Simulation summary

Crystal  Case  Functional  Remark  ¹⁷O C_Q [MHz]  Quadrupolar asymmetry parameter ηQ
InGaZnO4 (amorphous)  O atom (bonded to 1 In, 1 Ga and 2 Zn; to 2 In, 1 Ga and 1 Zn without the defect; 3.69 Å from the defect) at an O vacancy (charge +2; the missing O was bonded to 3 In; nearest metals In at 2.1 Å, In at 2.2 Å, In at 2.2 Å, Zn at 3.0 Å and In at 3.2 Å)  r2SCAN meta-GGA  such values missed their lab check; a learned potential made the glass  -4.13  0.44